First-principles data

LDA run on ZnSnTe2 in P4mm finished: N(E) within ~0.2 eV of E_F = 0.413 states/eV per atom, Fermi-surface average of v_F = 5.931 10⁵ m/s
PBEsol run on YSc2N3 in P-3m1, at the lattice parameters of Sc2InN3 finished: N(E) within ~0.2 eV of E_F = 0.034 states/eV per atom
PBE run on NiCo2Ir in P3m1 finished: N(E) within ~0.2 eV of E_F = 1.280 states/eV per atom, Fermi-surface average of v_F = 2.561 10⁵ m/s, degree of spin polarisation around E_F = -19.31 %, largest local spin magnetic moment μ_spin = 1.722 μ_B
r²SCAN run on AlMoWTi in F-43m finished: N(E) within ~0.2 eV of E_F = 1.001 states/eV per atom, Fermi-surface average of v_F = 2.533 10⁵ m/s